Computed values

one H trapped in an O vacancy in amorphous In<sub>2</sub>O<sub>3</sub>, sample size 7 (sites that can act as electron traps), Fermi level at E<sub>C</sub> / HSE06 (relaxed in HSE06) (remark: a learned potential made the glass; not checked against measurements) / fraction of sites for which q = +1 is the stable charge state 100 %
interstitial H in amorphous In-Ga-Zn oxide (In:Ga:Zn = 5:1:6), 28 sampled sites that can trap electrons, Fermi level at the conduction band minimum / DD-PBE0 (remark: a learned potential made the glass) / fraction of sites for which q = +1 is the stable charge state 100 %